Computed values

Compound & Space group & Case & Theory & Remark & Result \\
\hline
4H-silicon carbide & - & $\mathrm{P_{i}}$, in the lowest form on its migration path & DFT-r2SCAN & a rival form or path lies close; not checked against measurements & lowest principal elastic dipole moment at charge +3 and E$_F$ = E$_v$ (positive sign: defect expands the lattice) 26.5 eV; second-largest principal value of the elastic dipole tensor P$_{ij}$ at q = +3 with the Fermi level at the valence band edge (positive sign for expansion) 33.2 eV; maximum principal elastic dipole, charge +3, E$_F$ − E$_{VBM}$ = 0 (positive for expansion) 44.3 eV \\
monoclinic hafnium oxide & P2$_1$/c & $\mathrm{V_{Hf}}$-$\mathrm{Nb_{Hf}}$ pair, in the lowest form on its migration path & DFT-HSE06 & a rival form or path lies close; not checked against measurements & lowest principal elastic dipole moment at charge -3 and E$_F$ = E$_v$ (positive sign: defect expands the lattice) -2.3 eV; second-largest principal value of the elastic dipole tensor P$_{ij}$ at q = -3 with the Fermi level at the valence band edge (positive sign for expansion) 1.3 eV; maximum principal elastic dipole, charge -3, E$_F$ − E$_{VBM}$ = 0 (positive for expansion) 14.5 eV \\